When Ir2Rh4Al3Ga3 (Pmmm) is calculated with rev-vdW-DF2 (remark: doubtful: the average over energy may be far from the value at the Fermi level itself, and can even change the other way), the density of states within about 0.4 eV of the Fermi level is 0.383 states/eV per atom.
When In3S4 (Fd-3m, #227) ((001)-plane biaxial strain: +2%) is calculated with DFT-r2SCAN, the density of states within about 0.4 eV of the Fermi level is 0.332 states/eV per atom and the mean in-plane stress, positive in tension is 0.867 GPa.
When V2Pt3S4Se6 (P3m1, #156) ((0001)-plane biaxial strain: -0.75%) is calculated with r²SCAN+D3(BJ), the density of states within about 0.4 eV of the Fermi level is 0.422 states/eV per atom, the spin polarisation near the Fermi level is 66.77 %, the largest spin moment on one atom is 1.460 μB, the energy relative to the unstrained cell is 0.798 meV/atom and the mean in-plane stress, positive in tension is -0.964 GPa.
We ran DFT-r2SCAN on LiZrPdAl (P-43m, #215) and found that its density of states within about 0.4 eV of the Fermi level is 0.273 states/eV per atom and its energy relative to the F-43m order is 145.9 meV/atom.
When Ti2Al3Ir3 (R-3m, #166) is calculated with AM05, the density of states within about 0.4 eV of the Fermi level is 0.468 states/eV per atom.
We ran r²SCAN+D3(BJ) on SbTeSe4 (P2/m, #10) and found that its density of states within about 0.4 eV of the Fermi level is 0.344 states/eV per atom.
When MnPd11 (Immm, #71) ((001)-plane biaxial strain: -0.8%) is calculated with DFT-PBEsol (remark: not the ground state), the density of states within about 0.4 eV of the Fermi level is 1.449 states/eV per atom, the spin polarisation near the Fermi level is 9.52 %, the largest spin moment on one atom is 3.857 μB, the energy relative to the unstrained cell is 1.026 meV/atom and the mean in-plane stress, positive in tension is -1.418 GPa.
We ran DFT-PBEsol on Fe7Co5PtNi (P4mm) and found that its density of states within about 0.4 eV of the Fermi level is 0.952 states/eV per atom, its spin polarisation near the Fermi level is -61.69 % and its largest spin moment on one atom is 2.778 μB.
We ran DFT-PBEsol on CoNiSi (Pnma, #62) (at a pressure of 20 GPa) and found that its density of states within about 0.4 eV of the Fermi level is 0.717 states/eV per atom.
We ran r²SCAN-L on CoPd3 (Pmmn, #59) (up-down-up-down spin configuration) and found that its density of states within about 0.4 eV of the Fermi level is 1.328 states/eV per atom, its largest spin moment on one atom is 2.146 μB and its energy relative to the parallel start is 155.9 meV per Co atom. Experimentally, CoPd3 (phase not stated) has an ordered moment of 2 μB (for Co, neutron diffraction).
We ran r²SCAN+D3(BJ) on Hf2Zr2Se7Te (Cm, #8) (at a pressure of 6 GPa) and found that its density of states within about 0.4 eV of the Fermi level is 0.145 states/eV per atom.
We ran DFT-r2SCAN on Ni6CuAgGa4 (I4/mmm, #139) ((100)-plane biaxial strain: +2%) and found that its density of states within about 0.4 eV of the Fermi level is 0.487 states/eV per atom, its energy relative to the unstrained cell is 7.764 meV/atom and its mean in-plane stress, positive in tension is 4.889 GPa.
We ran DFT-r2SCAN on MgZrPd2 (I4mm) and found that its density of states within about 0.4 eV of the Fermi level is 0.609 states/eV per atom and its energy relative to the P4/mmm order is -1.555 meV/atom.
We ran DFT-r2SCAN on Sc6CoNi (Fmmm, #69) and found that its density of states within about 0.4 eV of the Fermi level is 1.274 states/eV per atom.
We ran DFT-HSE06 on Cu3SbSe4 (Pc, #7) and found that its density of states within about 0.4 eV of the Fermi level is 0.386 states/eV per atom.
We ran DFT-HSE06 on TaMnNiRh (I-4m2, #119) (remark: doubtful: it relaxed to a cell whose proportions differ from the given one's by over 8%) and found that its density of states within about 0.4 eV of the Fermi level is 0.317 states/eV per atom and its largest spin moment on one atom is 4.260 μB.
When MnIrZn4 (C2/m, #12) (+1.5% strain along the [100] axis, no transverse cell relaxation) is calculated with DFT-HSE06, the density of states within about 0.4 eV of the Fermi level is 0.164 states/eV per atom and the largest spin moment on one atom is 4.280 μB.
We ran DFT-HSE06 on Ti6Co5Ir (Immm, #71) (-2% axial strain in the [010] direction) and found that its density of states within about 0.4 eV of the Fermi level is 0.385 states/eV per atom, its spin polarisation near the Fermi level is 57.24 %, its largest spin moment on one atom is 1.798 μB, its energy relative to the unstrained cell is 4.058 meV/atom and its uniaxial stress, positive in tension is -4.791 GPa.
We ran DFT-PBEsol on Ba7GaBi2O2 (I4/mmm, #139) and found that its density of states within about 0.4 eV of the Fermi level is 0.480 states/eV per atom.
We ran r²SCAN+SOC on Mg8Ag6AlSn (I4/mmm, #139) and found that its density of states within about 0.4 eV of the Fermi level is 0.289 states/eV per atom.
When TiNb3S4Se4 (P3m1, #156) is calculated with DFT (LDA), the density of states within about 0.4 eV of the Fermi level is 0.655 states/eV per atom and the largest spin moment on one atom is 0.000 μB.
When VCrGaC (P6_3mc, #186) is calculated with DFT-r2SCAN, the density of states within about 0.4 eV of the Fermi level is 0.699 states/eV per atom.
When Pt3Ti2CuAl6 (Cmmm, #65) is calculated with vdW-DF-C09, the density of states within about 0.4 eV of the Fermi level is 0.489 states/eV per atom.
We ran optB88-vdW on TaSe5 (Cmcm, #63) (ε_biax = +1% in the (100) plane, all other strains zero) and found that its density of states within about 0.4 eV of the Fermi level is 0.355 states/eV per atom.